formula & space group & system & method & mean a-axis lattice parameter in terms of the host cell [Å] \\
\hline
Cu & Fm-3m & ordered alloy formed by replacing 1 out of every 16 Cu atoms with Ca, charge-neutral Cu₁₅Ca supercell (Im-3m) & DFT (PBEsol) & 3.654 \\